First-principles data

- monolayer MoS2 on a polar monolayer of CuBiP2S6, 2×2 on 1×1 cells, the polar layer strained to fit, the polar layer's dipole towards MoS2, which lies on its side with the Cu: rev-vdW-DF2 (remark: not checked against measurements) valence band edge of MoS2 relative to the vacuum below the polar layer -6.257 eV, conduction band offset (MoS2's edge minus the polar layer's) -0.266 eV, conduction band edge of MoS2 relative to the vacuum below the polar layer -4.595 eV